| Compound | Symmetry | Case | Method | Remark | Atomic volume [A^3/atom] |
|---|---|---|---|---|---|
| tetragonal RuBi4Br2 | I4/m | +3% biaxial strain in the (110) plane | rev-vdW-DF2 | doubtful: the cells may differ in a second way, such as a distortion that only some of them made, so their differences needn't come from the stated change | 32.4 |
| rhombohedral Cs4RbCuSb2 | R-3m | - | r2SCAN | - | 44.4 |
| rhombohedral ordered GeS0.5Se0.25Te0.25 | R3m | R3m order with 10% unlike pairs | PET-MAD-S 1.6 (machine-learned potential) | - | 23.5 |
| rhombohedral Rh2Pt3 | R-3m | - | PBEsol | - | 14.4 |
| tetragonal Y2Pd5Si2 | P4/mmm | - | r2SCAN | - | 17.1 |
| Mo2Ru3Ni3 | P-6m2 | - | PBEsol | - | 12.7 |
| orthorhombic BaZnCdGa2 | Imm2 | - | PET-OMAD-S (machine-learned potential) | - | 22.7 |
| orthorhombic ordered Zr0.25Ti0.75N | Cmmm | - | PBEsol | - | 10.0 |
| rhombohedral Sn4CdSe2Te3 | R3m | - | PBEsol | - | 28.3 |
| tetragonal LuCu4 | I4/m | - | r2SCAN | - | 14.2 |
| trigonal In2CuGeO5 | P3m1 | - | rev-vdW-DF2 | - | 12.6 |
| hexagonal LaFCl2 | P6_3/mmc | +1.6% biaxial strain in the (0001) plane | r2SCAN+D3(BJ) | - | 24.3 |